First-principles data

formula, space group, theory, lowest optical phonon at the zone centre (negative if imaginary) [cm⁻¹], mean electronic relative permittivity, long-wavelength refractive index (mean over directions)
Li2GeSe2Te, Imm2, DFT-r2SCAN, 57.77, 5.806, 2.410